compound, method, interface energy [J m-2]
YGa/SiGe(100) Schottky junction, r²SCAN, 0.03